{"formula": "Bi6CaLa", "sg": "P4/mmm", "xc": "PBEsol", "density of electronic states g(E) within roughly 0.4 eV on either side of the Fermi level [states/eV per atom]": 0.568}
{"formula": "Fe3Ge", "sg": "Pm-3m", "case": "Ru_Fe, 1 out of 24", "xc": "PBEsol", "density of electronic states g(E) within roughly 0.4 eV on either side of the Fermi level [states/eV per atom]": 0.907, "spin polarisation near the Fermi level [%]": -51.24, "largest local magnetic moment (spin contribution) [Bohr magnetons]": 2.219}
{"formula": "Y2PtAl6Ge4", "sg": "R-3m", "xc": "BEEF-vdW", "density of electronic states g(E) within roughly 0.4 eV on either side of the Fermi level [states/eV per atom]": 0.237}
{"formula": "Ni2Pb3SnZn", "sg": "Cm", "xc": "r²SCAN+rVV10", "density of electronic states g(E) within roughly 0.4 eV on either side of the Fermi level [states/eV per atom]": 0.403, "alloy formation enthalpy from the R-3m parent compounds Ni2ZnSn4 and Ni2ZnPb4 [meV per atom]": 1.936}
{"formula": "AsScSr", "sg": "I4/mmm", "case": "Na_Sr, 1 out of 10", "xc": "r2SCAN", "density of electronic states g(E) within roughly 0.4 eV on either side of the Fermi level [states/eV per atom]": 0.899}
{"formula": "Al3Cr", "sg": "I4/mmm", "case": "Mo_Cr, 1 out of 8", "xc": "LDA", "density of electronic states g(E) within roughly 0.4 eV on either side of the Fermi level [states/eV per atom]": 0.476, "spin polarisation near the Fermi level [%]": 1.11, "net μ_spin per cell [Bohr magnetons]": 0.708, "largest local magnetic moment (spin contribution) [Bohr magnetons]": 1.823}
{"formula": "AgGaPdPt", "sg": "P4mm", "case": "Al_Ga, 1 out of 8", "xc": "r²SCAN+SOC", "density of electronic states g(E) within roughly 0.4 eV on either side of the Fermi level [states/eV per atom]": 0.253}
{"formula": "Sn2TiV5", "sg": "P-4m2", "xc": "r2SCAN", "density of electronic states g(E) within roughly 0.4 eV on either side of the Fermi level [states/eV per atom]": 1.301}
{"formula": "hexagonal NiSe", "sg": "P63/mmc", "xc": "PBEsol", "density of electronic states g(E) within roughly 0.4 eV on either side of the Fermi level [states/eV per atom]": 0.679}
{"formula": "Sr3PdGa3", "sg": "P-1", "case": "neutral Sr vacancy (next to 5 Ga and 3 Pd), 28-atom cell", "xc": "PBEsol", "density of electronic states g(E) within roughly 0.4 eV on either side of the Fermi level [states/eV per atom]": 0.701}
{"formula": "CuMo2Ni2Pt6W", "sg": "Cmmm", "xc": "HSE06", "density of electronic states g(E) within roughly 0.4 eV on either side of the Fermi level [states/eV per atom]": 0.701, "alloy formation enthalpy from the Cmmm parent compounds Mo2WPt6Cu3 and Mo2WPt6Ni3 [meV per atom]": 3.013}
{"formula": "Al2WZn", "sg": "I-4m2", "case": "Zn_W (q = 0), simulation box of 36 atoms", "xc": "HISS", "density of electronic states g(E) within roughly 0.4 eV on either side of the Fermi level [states/eV per atom]": 0.135}
{"formula": "Ag5Pd4Sn3", "sg": "P3m1", "case": "Li_Ag (site 2 of 5), 1 out of 20", "xc": "HSE06", "density of electronic states g(E) within roughly 0.4 eV on either side of the Fermi level [states/eV per atom]": 0.287}
{"formula": "IrRuSnTi", "sg": "I-4m2", "xc": "optB88-vdW", "density of electronic states g(E) within roughly 0.4 eV on either side of the Fermi level [states/eV per atom]": 0.369}
{"formula": "MnSn2", "sg": "I4/mcm", "experiment": "ordered moment 2.33 μB (tetragonal, for Mn, 4.2 K)", "xc": "r2SCAN", "density of electronic states g(E) within roughly 0.4 eV on either side of the Fermi level [states/eV per atom]": 0.479, "spin polarisation near the Fermi level [%]": -18.06, "largest local magnetic moment (spin contribution) [Bohr magnetons]": 2.789}
{"formula": "Hf5Te4", "sg": "I4/m", "xc": "optPBE-vdW", "density of electronic states g(E) within roughly 0.4 eV on either side of the Fermi level [states/eV per atom]": 0.592}